Computed values

Pb-substituted InAs (F-43m, 1.56% Pb occupancy on the In site, 2.8×10²⁰ cm⁻³), neutral impurity centers of point symmetry -43m, periodically repeated, lattice vectors from the r2SCAN+rVV10 pristine crystal / r2SCAN (remark: not checked against measurements) / mean nearest-neighbor distance of Pb: 2.758 Å / displacement of Pb from the lattice site: 0.00 Å / mean nearest-neighbor distance of the replaced atom in the undoped host: 2.634 Å